Calculated properties

Au5ScSi (space group P4/mmm)
functional: PBEsol
formation energy: -0.35 eV per atom

Al3CuSc3Si2 (space group P-62m)
functional: PBEsol
elastic constant C33: 189.8 GPa
elastic constant C44: 95.00 GPa
Poisson's ratio (Hill average): 0.220
longitudinal speed of sound in a polycrystal: 7.369 km/s
transverse speed of sound in a polycrystal: 4.413 km/s
elastic Debye temperature: 571.8 K

Ge3O8Sn (space group C2/m)
functional: r2SCAN
volume: 10.0 Å³ per atom

Cl6CsGaSr (space group P312)
functional: N12-SX
calculated band gap: 5.16 eV

CsK2RbSe2 (space group P4mm)
functional: PBEsol
bulk modulus: 16 GPa

As2In7Sb5 (space group R3m)
functional: r2SCAN
lowest optical phonon at the zone centre (negative if imaginary): 21.58 cm⁻¹

AgF2K (space group P6_3/mmc), +3% (11-20) biaxial strain, out-of-plane dimension fixed
functional: PBEsol
remark: without LO-TO splitting
highest zone-center phonon frequency: 313 cm⁻¹

Hg3S4Zn (space group Amm2), constrained to the ZnHg3Se4 lattice
functional: PBEsol
calculated band gap: 0.00 eV

Cd4HgSSeTe3 (space group Cm)
functional: SevenNet-0 (machine-learned potential)
formation energy: -0.47 eV per atom

BiGaO6S (space group P312)
functional: r2SCAN0
calculated smallest direct gap: 4.713 eV

Cl4I2In2KY (space group P1)
functional: BEEF-vdW
remark: doubtful: the cell and its end members may not have kept one structure
energy of mixing from KYIn2Cl6 and KYIn2I6 in the R3 structure: 4.267 meV/atom

V2O2IBr3 (space group P1)
functional: r2SCAN+rVV10
volume: 22.4 Å³ per atom

BBr2Cd2O3Rb (space group R32)
functional: r2SCAN
volume: 27.4 Å³ per atom

S2Sb2Te (space group R3m)
functional: TM
hole mass (harmonic mean over directions): 0.252 m_e

Hf2La2O5Se2 (space group I4/mmm)
functional: MACE-MPA-0 (machine-learned potential)
elastic constant C44: 36.15 GPa
Poisson's ratio (Hill average): 0.286
longitudinal speed of sound in a polycrystal: 4.852 km/s
transverse speed of sound in a polycrystal: 2.657 km/s
elastic Debye temperature: 331.3 K

BeO2 (beryllium peroxide) (space group Pa-3), ε_biax = +1% in the (001) plane
functional: r2SCAN
energy relative to the unstrained cell: 1.442 meV/atom
mean in-plane stress, positive in tension: 3.460 GPa

LaP4Sn3 (space group Pm-3m)
functional: PET-OMAD-S (machine-learned potential)
formation energy: -0.31 eV per atom

Al2As4In4NSb (space group Pm)
functional: mBEEF
remark: doubtful: it includes the strain energy of another functional's geometry
energy of mixing from In4Al2NSb5 and In4Al2NAs5 in the Pm structure: 21.18 meV/atom

HfMg6O8 (space group Fm-3m)
functional: r2SCAN
density: 4.785 g/cm³
mean distance to the nearest neighbour: 2.098 Å
lattice constant a: 8.563 Å
mean distance from the Hf site to its 6 nearest neighbours: 2.050 Å

NbCoGa2 (space group P4/mmm), -2% uniaxial strain along [100]
functional: PBEsol
density of states within about 0.2 eV of the Fermi level: 0.527 states/eV per atom
mean Fermi velocity: 3.867 10⁵ m/s
spin polarisation near the Fermi level: 17.38 %
largest spin moment on one atom: 0.320 μB
energy relative to the unstrained cell: 3.044 meV/atom
uniaxial stress, positive in tension: -3.534 GPa

CuGaHg2SSe3 (space group P1)
functional: vdW-DF-cx
volume: 24.9 Å³ per atom

FeNbV (space group Imma)
functional: PET-OMat-S (machine-learned potential)
remark: without LO-TO splitting
highest zone-center phonon frequency: 361 cm⁻¹

Ga2O11Si3Sn (space group P1)
functional: rVV10
lowest optical phonon at the zone centre (negative if imaginary): 59.65 cm⁻¹

Cu2ZnI4 (space group I-42m)
functional: SCAN+rVV10
volume: 30.3 Å³ per atom

AgAuTa (space group P4/nmm)
functional: EAM (force field)
volume: 17.5 Å³ per atom

Au2Bi2Si (space group P2_1/m)
functional: PBEsol
transverse speed of sound in a polycrystal: 0.943 km/s
elastic Debye temperature: 110.4 K

YMgGa (space group P63mc), at 4 GPa
functional: r2SCAN
lowest optical phonon at the zone centre (negative if imaginary): 63.77 cm⁻¹

SSe3SnW (space group P3m1), constrained to the TiWSSe3 lattice
functional: rVV10
remark: without LO-TO splitting
highest zone-center phonon frequency: 344 cm⁻¹

CdMgS5Zn3 (space group R3m)
functional: GW (G0W0@PBE)
calculated band gap: 2.80 eV

BiSb3Sc4 (space group Cmmm)
functional: LDA
density of states within about 0.2 eV of the Fermi level: 0.194 states/eV per atom

CoSiSn (space group F-43m), constrained to the CoAlSi lattice
functional: r2SCAN
mean distance to the nearest neighbour: 2.362 Å
mean distance from the Sn site to its 4 nearest neighbours: 2.362 Å

ZrAuIn (space group F-43m)
functional: r2SCAN
lattice constant a: 6.470 Å
density: 9.884 g/cm³
mean distance to the nearest neighbour: 2.802 Å
shortest distance from In to its first shell of neighbours: 2.802 Å
longest distance from In to its first shell of neighbours: 2.802 Å